Relaxed structures from a DFT study of the gas-phase ligand exchange Ti(N(CH3)2)4 + BCl3 → Ti(N(CH3)2)3Cl + BCl2N(CH3)2

They can include metastable forms and fragments. Learned potentials proposed many of the starting structures.

The reactants' complex (1 B, 8 C, 3 Cl, 24 H, 4 N and 1 Ti atoms, singlet), relaxed in ωB97X-D3(BJ):
41
pbc="F F F"
Ti 0.008 -0.078 -0.319
C 2.511 -0.699 1.589
H 3.319 -1.409 1.83
H 2.929 0.138 1.021
H 2.086 -0.323 2.528
N 1.46 -1.379 0.806
C 0.813 -2.376 1.68
H 0.06 -2.946 1.126
H 1.562 -3.083 2.074
H 0.32 -1.861 2.517
C -1.877 1.121 -2.094
H -2.72 0.53 -2.501
H -1.746 2.005 -2.748
H -2.162 1.484 -1.098
N -0.651 0.339 -2.043
C -0.218 -0.033 -3.375
H -0.997 -0.627 -3.892
H 0.7 -0.629 -3.346
H -0.025 0.868 -3.989
C 0.885 2.739 -0.618
H 0.705 2.47 -1.666
H 1.951 3.013 -0.51
H 0.282 3.633 -0.369
N 0.547 1.625 0.249
C 0.754 1.946 1.647
H 1.814 2.175 1.863
H 0.443 1.113 2.294
H 0.16 2.834 1.939
C -2.322 -1.543 0.471
H -1.796 -2.223 -0.213
H -2.515 -2.092 1.412
H -3.301 -1.304 0.013
N -1.552 -0.333 0.711
C -2.294 0.611 1.519
H -3.284 0.823 1.069
H -1.758 1.562 1.608
H -2.479 0.216 2.537
Cl 3.303 -3.229 -0.324
B 2.011 -1.966 -0.495
Cl 2.577 -0.482 -1.498
Cl 0.499 -2.63 -1.409
